First-principles data

Within PBEsol, a neutral interstitial H atom in trigonal GeSi₃ (space group P3m1, No. 156) (cell size N_atoms = 48) is found to have a maximum host-atom displacement of 0.465 Å. A neutral O interstitial in alpha-AgGaO2 (space group R-3m) (28-atom cell) was studied in PBEsol, where its maximum host-atom displacement equals 0.305 Å. Within rev-vdW-DF2, a neutral Mo interstitial in Mo2SSe3 (space group P-1) (24-atom cell) is found to have a maximum host-atom displacement of 0.184 Å. Within PBE, a neutral Sn self-interstitial in rhombohedral Si₂GeSn (space group R3m, No. 160) (cell size N_atoms = 52) is found to have a maximum host-atom displacement of 1.566 Å. A neutral Al interstitial in wurtzite AlP (space group P63mc) (36-atom cell) was studied in r2SCAN, where its maximum host-atom displacement equals 0.076 Å. Neutral antisite Ga on the As sublattice (next to 1 B) in rhombohedral GaBAs₂ (space group R3m, No. 160) (cell size N_atoms = 28) was studied in PBE, where its maximum host-atom displacement equals 0.180 Å. Within r2SCAN+D3(BJ), a neutral interstitial Cu atom in trigonal Ga₈Se₅S₃ (space group P3m1, No. 156) (cell size N_atoms = 48) is found to have a maximum host-atom displacement of 0.235 Å. Within r2SCAN, a neutral O interstitial in HfThSi2O8 (space group I-4m2) (36-atom cell) is found to have a maximum host-atom displacement of 0.699 Å. A neutral Rb self-interstitial in trigonal VGaRb₄F₁₂ (space group P3̄m1, No. 164) (cell size N_atoms = 36) was studied in PBEsol, where its maximum host-atom displacement equals 1.298 Å. A neutral Se self-interstitial in tetragonal Rh₂CuSe₄ (space group I4₁/amd, No. 141) (cell size N_atoms = 28) was studied in PBEsol, where its maximum host-atom displacement equals 1.316 Å. Within r2SCAN+D3(BJ), a neutral interstitial He atom in orthorhombic MoWNb₂Se₈ (space group Pmm2, No. 25) (cell size N_atoms = 24) is found to have a maximum host-atom displacement of 0.132 Å. Within PBEsol, a neutral interstitial H atom in stishovite (SiO₂) (space group P4₂/mnm, No. 136) (cell size N_atoms = 24) is found to have a maximum host-atom displacement of 0.203 Å. Within PBEsol, a neutral P self-interstitial in triclinic In₈PSb₇ (space group P1, No. 1) (cell size N_atoms = 32) is found to have a maximum host-atom displacement of 1.664 Å. A neutral Sb self-interstitial in trigonal Ge₂SbAsTe₅ (space group P3m1, No. 156) (cell size N_atoms = 36) was studied in rev-vdW-DF2, where its maximum host-atom displacement equals 2.719 Å. Neutral antisite C on the Si sublattice (site 9 of 9) in monoclinic GeSi₉C₄ (space group Cm, No. 8) (cell size N_atoms = 42) was studied in r2SCAN, where its maximum host-atom displacement equals 0.337 Å. Within PBE, a neutral interstitial F atom in rhombohedral TiMg₂GeO₆ (space group R3, No. 146) (cell size N_atoms = 40) is found to have a maximum host-atom displacement of 0.279 Å. Within r2SCAN, a neutral interstitial H atom in rock salt YSe (cell size N_atoms = 32) is found to have a maximum host-atom displacement of 0.228 Å. A neutral N self-interstitial in tetragonal Ga₂InN₃ (space group I4̄m2, No. 119) (+2% biaxial epitaxial strain on (001) (ordered-phase indexing), 30-atom simulation cell) was studied in PBEsol, where its maximum host-atom displacement equals 0.644 Å. Within r2SCAN, a neutral N self-interstitial in tetragonal ScYN₂ (space group P4/mmm, No. 123) (cell size N_atoms = 32) is found to have a maximum host-atom displacement of 0.622 Å. A neutral O vacancy in Na5CoSO2 (space group P4/mmm) (36-atom cell) was studied in PBE, where its maximum host-atom displacement equals 0.108 Å. A neutral Ge interstitial in SiGe (space group R3m) (32-atom cell) was studied in PBEsol, where its maximum host-atom displacement equals 0.123 Å. Within PBEsol, a neutral B interstitial in L10 NiFe (space group P4/mmm) (32-atom cell) is found to have a maximum host-atom displacement of 0.143 Å. A neutral N self-interstitial in tetragonal Ge₅SiN₈ (space group I4̄, No. 82) (cell size N_atoms = 28) was studied in r2SCAN, where its maximum host-atom displacement equals 0.587 Å. A neutral B interstitial in L12 Mg3In (space group Pm-3m) (32-atom cell) was studied in PBEsol, where its maximum host-atom displacement equals 0.073 Å.